Simulation summary

MgGa2SnN4 in P-421c / r2SCAN / net magnetization 0.00 μ_B/atom
ScCu₃As₂ in P3̄m1 / r2SCAN / net magnetization 0.00 μ_B/atom
NaBa₄Lu₃H₆O₆ in R3̄ / r2SCAN / net magnetization 0.00 μ_B/atom
BaCuN in C2/c / r2SCAN / net magnetization 0.00 μ_B/atom